Simulation summary

Q: What does PBEsol on HSE06 geometries give for a defect pair of a fluorine substitutional on oxygen and a silicon-on-hafnium antisite in zircon-type HfSiO₄ (defect charge 0, electron spin 1/2, point symmetry ~C1)?
A: The sum of F atomic spin populations is 0.04 electrons, the sum of Hf atomic spin populations is 0.01 electrons, the sum of O atomic spin populations is 0.34 electrons and the sum of Si atomic spin populations is 0.61 electrons.

Q: What does DD-PBE0 on HSE06 geometries give for a fluorine substitutional on oxygen in zircon (ZrSiO₄) (net charge 0, electron spin 1/2, roughly Cs local symmetry) (remark: this charge is never the stable one)?
A: The sum of F atomic spin populations is 0.06 electrons, the sum of O atomic spin populations is 0.18 electrons, the sum of Si atomic spin populations is 0.01 electrons and the sum of Zr atomic spin populations is 0.75 electrons.

Task: estimate the DD-PBE0 on HSE06 geometries result for a defect pair of a single vacancy and fluorine at an interstitial site in alpha-Ge (measured cell parameters, net charge 0, electron spin 1/2, defect symmetry close to Cs) (remark: sensitive to the k-mesh).
Answer: sum of F atomic spin populations 0.04 electrons and sum of Ge atomic spin populations 0.96 electrons

Q: What does DFT-HSE06 give for a defect pair of a fluorine substitutional on oxygen and a lanthanum substitutional on zirconium in HfZrO₄ (space group Pc) (polar orthorhombic phase, alternating Hf/Zr (001) layers, charge state +1, S = 1/2, O site coordinated by 2 Hf and 1 Zr (average distance 2.11 Å), approximately C1 symmetry) (remark: a lower, rearranged state exists)?
A: The sum of F atomic spin populations is 0.00 electrons, the sum of Hf atomic spin populations is -0.01 electrons, the sum of La atomic spin populations is 0.03 electrons, the sum of O atomic spin populations is 0.99 electrons and the sum of Zr atomic spin populations is -0.02 electrons.

Task: estimate the DFT-HSE06 result for a defect pair of a titanium substitutional on zirconium and fluorine at an interstitial site in m-ZrO₂ (defect charge -2, electron spin 1/2, point symmetry ~C1).
Answer: sum of F atomic spin populations 0.00 electrons, sum of O atomic spin populations 0.07 electrons, sum of Ti atomic spin populations 0.90 electrons and sum of Zr atomic spin populations 0.02 electrons

Q: What does PBEsol on HSE06 geometries give for F on O's site next to a vacancy of Mg in MgO (space group Fm-3m) (charge +2, spin 3/2, about C2v symmetry) (remark: HSE06, which gave the structure, may spread the hole too far)?
A: The sum of F atomic spin populations is 0.00 electrons, the sum of Mg atomic spin populations is -0.04 electrons and the sum of O atomic spin populations is 3.04 electrons.

Task: estimate the DFT-HSE06 result for a defect pair of a fluorine substitutional on oxygen and hydrogen at an interstitial site in HfO₂ (space group Pca2₁) (charge state -1, total spin 1/2, O site with CN = 3 (avg. O–Hf 2.10 Å), point group ≈ C1) (remark: this charge is never the stable one; the electron may be partly the host's own).
Answer: sum of F atomic spin populations 0.04 electrons, sum of H atomic spin populations 0.09 electrons, sum of Hf atomic spin populations 0.58 electrons and sum of O atomic spin populations 0.29 electrons

Q: What does DD-PBE0 on HSE06 geometries give for F on O's site next to Mg on Ga's site in β-Ga2O3 (space group C2/m) (charge +1, spin 1/2, on the O site with 3 Ga at a mean 1.91 Å and the Ga site with 6 O at a mean 2.00 Å, about C1 symmetry)?
A: The sum of F atomic spin populations is 0.00 electrons, the sum of Ga atomic spin populations is -0.01 electrons, the sum of Mg atomic spin populations is 0.00 electrons and the sum of O atomic spin populations is 1.02 electrons.

Task: estimate the DFT-HSE06 result for Mn on Ga's site next to interstitial F in wurtzite GaN (space group P63mc) (charge +1, spin 1, about Cs symmetry) (remark: may be spin-contaminated).
Answer: sum of F atomic spin populations -0.01 electrons, sum of Ga atomic spin populations 0.09 electrons, sum of Mn atomic spin populations 2.76 electrons and sum of N atomic spin populations -0.84 electrons